First-principles data

Compound, Case, Method, Remark, Initial-state oxygen 1s core-electron binding energy minus its mean value in the film without defects [eV], Initial-state chemical shift of the O 1s XPS binding energy from the same atom's defect-free value [eV]
amorphous InGaZnO4 of low density (5.24 g/cm³), "O atom (bonded to 2 In and 1 Ga; 2.75 Å from the defect) at interstitial H (charge +1; as a hydroxyl; nearest metals Ga at 2.5 Å, Ga at 2.6 Å, Zn at 2.6 Å, In at 2.7 Å and Ga at 2.9 Å)", DFT-r2SCAN, "not checked against measurements; a learned potential made the glass; without the cell's charged background, about 0.2 eV higher per unit of positive charge; with the core hole its sign may differ", 0.34, 0.04